rhombohedral LiMnCrS₃ (R3c, #161)
functional: r²SCAN
magnetization M: 0.50 μB/atom

NaFeAl4O8 (P2/m)
functional: r2SCAN+U
magnetization M: 0.00 μB/atom

hexagonal HoCCl₆ (P6₃/m, #176)
functional: r2SCAN+rVV10
remark: 4f moments left out
magnetization M: 0.00 μB/atom

monoclinic SrLa₂MnO₆ (P2₁/c, #14)
functional: r2SCAN+U
remark: the magnetic order is undecided
magnetization M: 0.30 μB/atom

orthorhombic Tb₃Fe₂Si₃ (Cmcm, #63)
functional: r²SCAN
remark: 4f moments left out
magnetization M: 0.00 μB/atom

Na4RuO4 (I4/m)
functional: r²SCAN
remark: the magnetic order is undecided
magnetization M: 0.22 μB/atom

orthorhombic Ni₃AlSn (Pnma, #62)
functional: r²SCAN
magnetization M: 0.00 μB/atom

tetragonal BaYNiO₄ (P4/mmm, #123)
functional: r2SCAN+U
magnetization M: 0.00 μB/atom

monoclinic Ba₃ScInSb₄ (Cc, #9)
functional: r²SCAN
magnetization M: 0.00 μB/atom

orthorhombic CoSe2 (Pnnm)
functional: r²SCAN
magnetization M: 0.33 μB/atom

α-NaAlO2 (R-3m)
functional: r²SCAN
magnetization M: 0.00 μB/atom

orthorhombic Mo₄Ir₅Ge (Cmcm, #63)
functional: r²SCAN
magnetization M: 0.00 μB/atom

tetragonal MnFeSe₂I (I4₁/amd, #141)
functional: r2SCAN+rVV10
magnetization M: 0.95 μB/atom

CuI (P-3m1)
functional: r2SCAN+rVV10
magnetization M: 0.00 μB/atom

monoclinic W₂CuSn (P2₁/m, #11)
functional: r²SCAN
magnetization M: 0.00 μB/atom

IrO2 (P-3m1)
functional: r²SCAN
remark: the magnetic order is undecided
magnetization M: 0.14 μB/atom

tetragonal Li₈Fe₇CoAs₈ (P4̄m2, #115)
functional: r²SCAN
remark: the magnetic order is undecided
magnetization M: 0.00 μB/atom

orthorhombic Ba₂AgC (Cmce, #64)
functional: r²SCAN
magnetization M: 0.00 μB/atom

monoclinic Y₂VMoO₆ (P2₁/c, #14)
functional: r2SCAN+U
magnetization M: 0.10 μB/atom

tetragonal Ba₂Mn₂Cu₅Ge₂As₂ (I4/mmm, #139)
functional: r²SCAN
magnetization M: 0.00 μB/atom

monoclinic Fe₃Ni₂N (C2/m, #12)
functional: r²SCAN
magnetization M: 1.55 μB/atom

trigonal Nb₁₀Ge₇ (P3̄1m, #162)
functional: r²SCAN
magnetization M: 0.00 μB/atom

rhombohedral Nb₇C₂ (R3̄m, #166)
functional: r²SCAN
magnetization M: 0.00 μB/atom

rhombohedral KLaTe₂ (R3̄m, #166)
functional: SCAN
magnetization M: 0.00 μB/atom

hexagonal PtGaAlO₅ (P6₃mc, #186)
functional: r²SCAN
magnetization M: 0.00 μB/atom

monoclinic Be₃Te₈SeO₁₆F₁₂ (Pm, #6)
functional: HSE06+D3
magnetization M: 0.00 μB/atom

Ru2IrO7 (P21/c)
functional: r2SCAN+rVV10
magnetization M: 0.00 μB/atom

SrCuS2O6 (P21)
functional: r²SCAN
magnetization M: 0.00 μB/atom

orthorhombic BaYCuO₃ (Pnma, #62)
functional: r2SCAN+rVV10
magnetization M: 0.00 μB/atom

Cu3Ni2W2S11 (P3)
functional: r2SCAN+rVV10
magnetization M: 0.00 μB/atom

tetragonal Cs₂TlMnBr₃Cl₃ (I4/mmm, #139)
functional: HSE
magnetization M: 0.00 μB/atom

MoO (R3m)
functional: r²SCAN
magnetization M: 0.00 μB/atom